First-principles data

HSE06 ΔSCF on r2SCAN+rVV10 geometries run on (101) surface of α-cristobalite SiO₂ with a single-silanol density of 4.9 nm⁻², Hf atom (in C12H15HfS; bonded to 10 C and S, and to O of the surface) of the adsorbed product of the step O-Hf(MeCp)2(OMe)* + H2S → O-Hf(MeCp)2(SH)* + MeOH (earlier: Hf(MeCp)2Me(OMe) binds at O-H and loses Me as CH4), adsorbed at a surface density of 0.61 × 10¹⁴ per cm² (remark: its lab check passed, but had no case like this; its calibration, in a metal, may not carry over; the product may have lower forms; less sure for a transition metal in a compound) finished: Hf 4f7/2 core ionization energy (relative to the vacuum level of the surface with no adsorbate, calibrated using one experimental peak) = 21.60 eV
HSE06 ΔSCF on r2SCAN+rVV10 geometries run on fluorinated monoclinic HfO2(-111), with 18.3 F per nm², surface Hf atom (bonded to 3 O and 5 F; 2.1 Å below the adsorbate-free surface's top heavy atom) beside intact adsorbed HfCl4, coverage 0.76 per nm² (remark: its lab check passed, but had no case like this; the surface is metastable, as it has a lower form; partly dissociated, with a bond stretched by over 18%; its calibration, in a metal, may not carry over; a bond of the surface opens; less sure for a transition metal in a compound) finished: Hf 4f7/2 core ionization energy (relative to the vacuum level of the surface with no adsorbate, calibrated using one experimental peak) = 25.08 eV